Simulation summary

Be1 C1 N2 (space group Cm)
functional: r²SCAN+rVV10 and r²SCAN
remark: signs depend on the cell's orientation
piezoelectric strain coefficient (d31): -1.4 pC/N
piezoelectric strain coefficient (d32): -0.6 pC/N
piezoelectric strain coefficient (d33): 0.5 pC/N
piezoelectric strain coefficient (d35): 0.4 pC/N